DFT results

According to r2SCAN+rVV10 shifted to the HSE06 gap, K2ZnBr4 (potassium zinc bromide) [P21/m, monoclinic] has a refractive index at long wavelengths of 1.72, an electronic permittivity of 2.96, a refractive index at 589 nm of 1.75, a birefringence at long wavelengths of 0.013, a birefringence at 589 nm of 0.013 and a Abbe number of 35.